When Ag₂MgSnTe₄ (I4̄) (temperature: 300) is calculated with Boltzmann equation in PET-MAD, on a structure that the potential relaxed and DFT didn't, the share of the lattice thermal conductivity that is tunnelling between modes at 300 K by the Boltzmann equation in a learned potential is 5.49 %, the share of the heat-carrying phonons' scattering that is by four-phonon collisions at 300 K by the Boltzmann equation in a learned potential is 24.8 %, the free path beyond which half of the heat is carried at 300 K by the Boltzmann equation in a learned potential is 66.3 nm, the lattice thermal conductivity along a at 300 K by the Boltzmann equation in a learned potential is 1.31 W/(m K), the lattice thermal conductivity along b at 300 K by the Boltzmann equation in a learned potential is 1.31 W/(m K) and the lattice thermal conductivity along c at 300 K by the Boltzmann equation in a learned potential is 1.23 W/(m K).
When Zn₄In₅RhV₂O₁₈ (C2/m) is calculated with r²SCAN, the shear modulus is 68 GPa and the Young's modulus is 182 GPa.
When HfGe₂ (Fddd) is calculated with r²SCAN, the density is 10.19 g/cm³, the energy above competing phases is 48 meV/atom, the cohesive energy is 5.14 eV/atom and the states at Fermi level is 0.32 per eV per atom.
When a (010)-oriented surface of Ca₂LaTaO₆ (P2₁) is calculated with r²SCAN, the surface energy is 1.23 J/m².
We ran G0W0@r2SCAN, with spin-orbit coupling where it matters, averaged at 300 K, over all directions on NaNbS₂ (P6₃/mmc) and found that its mean electron mass by G0W0 is 0.63 mₑ.
We ran r²SCAN on WFe₂Zn (Fm3̄m) and found that its shear modulus is 101 GPa and its Young's modulus is 255 GPa.
We ran r2SCAN, from the optical spectrum on Ca₃LaIr (Cmcm) and found that its plasma energy of the free electrons is 3.15 eV.
When a (0001)-oriented surface of Al₂Ti₅N₈H₂ (P3̄m1) is calculated with r²SCAN, the work function is 1.54 eV.